Simulation summary

When the reaction HfCp(NH)* → HfCpN* + H* on Hf/N-terminated HfN(100) is calculated with rev-vdW-DF2 (remark: the program warned about an electronic state; the barrier may be too low, as DFT didn't follow the whole path), the length of the breaking N-H bond in the transition state is 1.46 Å, the ν‡ (magnitude of the imaginary frequency, fixed slab) is 1262 cm^-1, the net Bader charge of the adsorbate at the transition state is -0.63 e and the ZPE correction to Ea,fwd is -0.11 eV. When the reaction NH3* → NH2* + H* on Ir(111) precovered with 1.9 (MeCp) per nm² (1.61 nm² cell) is calculated with rev-vdW-DF2, the length of the breaking N-H bond in the transition state is 1.60 Å, the ν‡ (magnitude of the imaginary frequency, fixed slab) is 852 cm^-1, the net Bader charge of the adsorbate at the transition state is -0.14 e and the ZPE correction to Ea,fwd is -0.23 eV. When adsorbed NH3 + adsorbed Cl → adsorbed NH2 + adsorbed HCl on Si-terminated TaSi2(10-12) is calculated with rev-vdW-DF2, the length of the breaking N-H bond in the transition state is 1.76 Å, the forming H-Cl bond distance at the TS is 1.36 Å, the ν‡ (magnitude of the imaginary frequency, fixed slab) is 124 cm^-1, the net Bader charge of the adsorbate at the transition state is -0.76 e and the ZPE correction to Ea,fwd is -0.17 eV. When the reaction NH3* → NH2* + H* on Si-terminated IrSi(011) (axes b < a < c) is calculated with rev-vdW-DF2, the length of the breaking N-H bond in the transition state is 1.42 Å, the ν‡ (magnitude of the imaginary frequency, fixed slab) is 1241 cm^-1, the net Bader charge of the adsorbate at the transition state is -0.33 e and the ZPE correction to Ea,fwd is -0.21 eV. When the surface reaction NH3(ads) + I(ads) → NH2(ads) + HI(ads) on the Si-terminated (011) surface of MnP-type RhSi (lattice parameters b < a < c) is calculated with rev-vdW-DF2, the length of the breaking N-H bond in the transition state is 3.17 Å, the forming H-I bond distance at the TS is 1.65 Å, the ν‡ (magnitude of the imaginary frequency, fixed slab) is 80 cm^-1, the net Bader charge of the adsorbate at the transition state is -0.70 e and the ZPE correction to Ea,fwd is -0.22 eV. When NH3(ads) → NH2(ads) + H(ads) on Rh(111) at a Cl precoverage of 4.0 nm⁻² (1.01 nm² surface supercell) is calculated with rev-vdW-DF2, the length of the breaking N-H bond in the transition state is 1.44 Å, the ν‡ (magnitude of the imaginary frequency, fixed slab) is 1130 cm^-1, the net Bader charge of the adsorbate at the transition state is 0.00 e and the ZPE correction to Ea,fwd is -0.18 eV. We ran rev-vdW-DF2 on the reaction NH3* + F* → NH2* + HF* on the Ru(0001) surface and found that its length of the breaking N-H bond in the transition state is 1.57 Å, its forming H-F bond distance at the TS is 1.03 Å, its ν‡ (magnitude of the imaginary frequency, fixed slab) is 262 cm^-1, its net Bader charge of the adsorbate at the transition state is -0.48 e and its ZPE correction to Ea,fwd is -0.11 eV. We ran rev-vdW-DF2 on the reaction N2H4* + O* → NH2NH* + OH* on the W(110) surface (remark: the barrier may be too low, as DFT didn't follow the whole path) and found that its length of the breaking N-H bond in the transition state is 1.40 Å, its forming H-O bond distance at the TS is 1.12 Å, its ν‡ (magnitude of the imaginary frequency, fixed slab) is 511 cm^-1, its net Bader charge of the adsorbate at the transition state is -1.06 e and its ZPE correction to Ea,fwd is -0.12 eV. We ran rev-vdW-DF2 on the elementary step CH3NH2* + * → CH3NH* + H* on Co(0001) and found that its length of the breaking N-H bond in the transition state is 1.46 Å, its ν‡ (magnitude of the imaginary frequency, fixed slab) is 1153 cm^-1, its net Bader charge of the adsorbate at the transition state is -0.20 e and its ZPE correction to Ea,fwd is -0.21 eV. We ran rev-vdW-DF2 on the reaction NH3* + O* → NH2* + OH* on Si-terminated tetragonal MoSi2(112) (remark: the surface itself rearranges; the barrier may be too low, as DFT didn't follow the whole path) and found that its length of the breaking N-H bond in the transition state is 1.48 Å, its forming H-O bond distance at the TS is 1.12 Å, its ν‡ (magnitude of the imaginary frequency, fixed slab) is 347 cm^-1, its net Bader charge of the adsorbate at the transition state is -1.62 e and its ZPE correction to Ea,fwd is -0.12 eV. We ran rev-vdW-DF2 on the reaction CHNH2* → CHNH* + H* on Ni(111) and found that its length of the breaking N-H bond in the transition state is 1.42 Å, its ν‡ (magnitude of the imaginary frequency, fixed slab) is 1287 cm^-1, its net Bader charge of the adsorbate at the transition state is -0.28 e and its ZPE correction to Ea,fwd is -0.23 eV. We ran rev-vdW-DF2 on the dissociation of adsorbed CHNH into adsorbed HCN and H on the Al/Ir-terminated IrAl(110) surface and found that its length of the breaking N-H bond in the transition state is 1.38 Å, its ν‡ (magnitude of the imaginary frequency, fixed slab) is 1107 cm^-1, its net Bader charge of the adsorbate at the transition state is -0.69 e and its ZPE correction to Ea,fwd is -0.20 eV.